Calculated properties

RPBE//rev-vdW-DF2 run on the reaction CH3C* → CH2C* + H* on Ir(111) (remark: not checked against measurements) finished: surface reaction energy ΔE, each adsorbate in its own cell = 0.36 eV
RPBE//rev-vdW-DF2 run on CCHCHCHCCH2CH2CO(ads) → CCHCHCHCCHCH2CO(ads) + H(ads) on the Rh(111) surface (remark: not checked against measurements) finished: surface reaction energy ΔE, each adsorbate in its own cell = 0.14 eV
rev-vdW-DF2//r2SCAN+rVV10 run on clean (110) surface of molybdenum, reaction MoCl5 → MoCl4* + Cl* at a full inhibitor layer of methanethiol (bound by MeSH → CH3S* + ½ H2; 7.8 per nm²), 1.54 nm² cell (remark: not checked against measurements; a product has no bond to the surface, and might desorb) finished: energy of the adsorbed products relative to the separated reactants = -0.95 eV
r2SCAN+rVV10//rev-vdW-DF2 run on the reaction RuO(Me-amd)* → RuO* + Me-amd* on Ru(10-15), Me-amd: N,N'-dimethylacetamidinate (remark: this method puts whole depositions too far uphill) finished: surface reaction energy ΔE, each adsorbate in its own cell = -0.43 eV